When gaseous Si(CH2tBu)F3 (name: trifluoro(neopentyl)silane) is calculated with B2GP-PLYP-D3(BJ)//ωB97X-D3(BJ) (remark: not checked against measurements), the vertical ionization potential is 11.25 eV and the adiabatic ionization energy (AIE) with the cation as a loose complex of fragments is 9.78 eV.